## surface reaction COH(ads) → OH(ads) + C(ads) on oxygen-covered Rh(111) (6.0 O atoms/nm²), 1.01 nm² cell
optB88-vdW//rev-vdW-DF2 results
remark: not checked against measurements
reaction energy for separately adsorbed reactants and products: 1.14 eV

## bromine–strontium neutral-atom pair in isolation, lowest electronic state found, positive if the Sr end is positive
scalar-relativistic r2SCAN results
electric dipole moment μ(r = 2.2 Å): 2.75 D
electric dipole moment μ(r = 2.4 Å): 3.38 D

## amorphous SiO2 with 4.1 OH per nm², dimethylbis(methylcyclopentadienyl)hafnium adsorbed on a full inhibitor layer of bis(dimethylamino)dimethylsilane (bound by SiMe2(NMe2)2 + H* → SiC4H12N* + C2H7N; 2.1 per nm²), less one molecule per cell,, 1.45 nm² cell
transition-state theory on ωB97M-V//r2SCAN+rVV10 results
remark: not checked against measurements; one patch of a glass that a learned potential made; the reference layer relaxed to a lower form; the slab has a lower form; with estimated vibrations
activation energy for molecular desorption from the Arrhenius equation at 250 °C: 0.93 eV
log10(k_des/s⁻¹) for molecular desorption at 150 °C: 7.2
log10(k_des/s⁻¹) for molecular desorption at 250 °C: 9.4
log10(k_des/s⁻¹) for molecular desorption at 350 °C: 10.8

## amorphous In-Ga oxide (In:Ga = 2:1), In atom (bonded to 6 O; to 7 O without the defect; 2.39 Å from the defect) at an O vacancy (charge +2; the missing O was bonded to 3 In and 1 Ga; nearest metals In at 2.1 Å, Ga at 2.1 Å, In at 2.4 Å, In at 2.7 Å and Ga at 3.1 Å)
DFT (r2SCAN) results
remark: not checked against measurements; a learned potential made the glass; without the cell's charged background, about 0.2 eV higher per unit of positive charge; with the core hole its sign may differ
initial-state ΔBE(In 1s) vs. the In mean in the defect-free film: -0.15 eV
ΔEB(In 1s, initial state) with respect to the same site in the defect-free cell: -0.17 eV

## the first intermediate in the aqueous cleavage of the Si-C bond of SiF3-CH3 (a cluster model of a low-k organosilicate) by acid hydrolysis with H3O⁺, 3 further explicit waters, etchant at 1 mol/L, associative path; at this point: adduct
ωB97M-V/SMD//B3LYP-D4 results
WBI of the Si–C bond to the leaving group: 0.79
q_IAO(central Si): 1.93 e
q_IAO(leaving C): -0.94 e
Wiberg bond order of the new Si–O bond: 0.64

## rock-salt MgO with 4 Ca for Mg in 16 formula units, one quasi-random cell, stress-free, space group P1, pseudocubic axes a ≤ b ≤ c, single domain at 0 K and fixed strain
DFT-LDA results
remark: not checked against measurements; r2SCAN+rVV10 misses the rise in permittivity seen in real (Be,Mg)O films
differential permittivity along c averaged over fields from −1 to +1 MV/cm: 14.9
c-axis induced polarization at E = 1 MV/cm: 1.23 μC cm⁻²
volumetric capacitive energy density at 1 MV cm⁻¹ along c: 0.62 J/cm³

## clean W(110) single-crystal surface, ordered monolayer of the carboxylic acid C11H5F17O2 (R-COOH → RCOO* + ½ H2, R = 1H,1H,2H,2H-perfluorodecyl), 3.54 molecules per nm², 1 per cell
r2SCAN+rVV10 on rev-vdW-DF2 geometries results
remark: not checked against measurements
WF of the uncoated surface: 5.02 eV

## Ti-site Rh in amorphous Ti35Al15N50, mean over sites
DFT (r2SCAN) results
remark: not checked against measurements; a learned potential made the glass
substitution energy relative to bulk Rh and bulk Ti: 3.01 eV

## amorphous oxide of In and Zn in the atomic ratio 2:1, O atom (bonded to 2 In and 1 Zn; 3.08 Å from the defect) at an O vacancy (charge 0; the missing O was bonded to 3 In; nearest metals In at 1.6 Å, In at 2.0 Å, In at 2.3 Å, In at 3.6 Å and In at 3.6 Å)
HSE06 on r2SCAN geometries results
remark: such values missed their lab check; a learned potential made the glass; it may ionize in a larger cell
¹⁷O quadrupolar coupling constant C_Q: 4.68 MHz

## TiN(001)/a-HfO2/TiN(001) stack, O atom (bonded to 2 Hf at 2.00 Å and 1 Ti at 2.04 Å; 2.9 Å from the defect's centre; 2.0 Å into the amorphous HfO2 from the electrode's outer plane) at O on N's site (in the electrode's outer plane) in a stack
LAK ΔSCF on r2SCAN geometries results
remark: atoms' shifts narrowly missed their lab check; one small model of the interface; the stack has a lower, rebuilt form
O 1s core-level shift (CLS) referenced to the same atom in the defect-free cell: 0.09 eV

## amorphous In-Ga-Zn oxide (In:Ga:Zn = 2:1:1), Ga atom (bonded to 4 O; 3.45 Å from the defect) at an O vacancy (charge 0; the missing O was bonded to 2 In and 2 Zn; nearest metals In at 1.3 Å, In at 1.8 Å, Zn at 2.3 Å, Zn at 2.7 Å and Ga at 3.5 Å)
DFT (r2SCAN) results
remark: such values missed their lab check; a learned potential made the glass; includes a lasting rearrangement of the glass
C_Q (e²qQ/h) of ⁷¹Ga: -29.7 MHz
EFG tensor asymmetry: 0.36

## the reaction SiFN(CH3)2* → N(CH3)2* + SiF* on Si-terminated CoSi2(111)
harmonic transition-state theory on rev-vdW-DF2 results
remark: this method missed its lab check on barriers
log10 k_fwd (s⁻¹) at 200 °C: 8.2
log10 k_fwd (s⁻¹) at 300 °C: 9.1
log10 k_fwd (s⁻¹) at 400 °C: 9.6
common logarithm of the rate constant of the back reaction in s⁻¹ per site, at 300 °C and unit coverages: 10.0

## a single Co adatom on Cu(100) under 1.5% of biaxial tension
r2SCAN+rVV10 results
shortest distance to an Cu atom at the transition state of the lowest-barrier hop: 2.30 angstrom
saddle-point height over the outermost atom of the clean surface, lowest-energy hopping path: 1.77 angstrom
Bader charge at the saddle point of the lowest-barrier hop: 0.16 e
Hirshfeld spin moment (absolute value) of the diffusing adatom at the top of the lowest hopping barrier: 2.15 Bohr magnetons

## gas-phase reaction cyclo[C(CCH)CHCHCHCHCH] → cyclo[C(CCH)CHCHCCHCH] + H
a collision-limit estimate on r2SCAN-D4//PBE0-D3(BJ) with Lindemann falloff results
remark: not checked against measurements
log10 of the upper limit to the rate constant in s⁻¹ at 300 °C in 100 Pa of N2: -24.1

## amorphous In-Ga-Zn-O (In:Ga:Zn = 3:1:2), O atom (neighbours Ga at 1.83 Å (which has 4 O), Ga at 2.02 Å (4 O), Zn at 2.12 Å (4 O), In at 2.14 Å (5 O); 1.69 Å from the defect) at an O vacancy (charge +2; the missing O was bonded to 1 In, 1 Ga and 2 Zn; nearest metals Ga at 1.9 Å, In at 2.4 Å, Zn at 2.4 Å, Zn at 2.9 Å and Zn at 3.0 Å)
DFT (r2SCAN) results
remark: such values missed their lab check; a learned potential made the glass; includes a lasting rearrangement of the glass; the sign means little, as η is near 1
¹⁷O quadrupolar coupling constant C_Q: -2.66 MHz
EFG tensor asymmetry: 0.84

## H-terminated GaN(0001)-(2×2) with N adatoms, reaction In(CH3)3(g) + H* → In(CH3)2* + CH4(g) (exchange with a surface group; the molecule's C atom bonds to the surface group's H atom, and the rest of the molecule stays on the surface) at a surface N adatom, 1.05 nm² cell
HSE06-D3(BJ)//r2SCAN+rVV10 results
remark: not checked against measurements
adsorption energy of the reactant before it reacts (negative values mean binding): -1.09 eV
energy of reaction between isolated reactants and isolated products: -0.92 eV
ΔE_rxn from the separated reactants to the adsorbed products, prior to desorption: -1.21 eV
desorption energy of the gaseous product: 0.29 eV